According to HSE06 on r²SCAN geometries, an O atom (bonded to 2 Ga and 1 Zn; to 3 Ga without the defect; 2.70 Å from the defect) at an O vacancy (charge +2; the missing O was bonded to 1 In, 1 Ga and 2 Zn; nearest metals Zn at 2.1 Å, Zn at 2.3 Å, In at 2.5 Å, Zn at 3.0 Å and Ga at 3.1 Å) in InGaZnO4 (amorphous, quench rate = 3 K/ps) (remark: such values missed their lab check; a learned potential made the glass; includes a lasting rearrangement of the glass) has a quadrupole coupling C_Q of ¹⁷O of 3.70 MHz.